First-principles data

When the etch step (*N)2(*NH)GeF + HCl(g) → (*N)2GeClF···*NH2 (HCl adding across the Ge-N back bond (to *NH); Ge in place of the reacting Si atom) on NH₂/NH-terminated β-Si₃N₄(0001) (6.0 NH₂/nm², 6.0 NH/nm²) (periodic slab with a lateral area of 1.50 nm²) is calculated with r²SCAN+rVV10, the length of the new Ge-Cl bond in the product is 2.46 Å and the length of the new N-H bond in the product is 1.05 Å.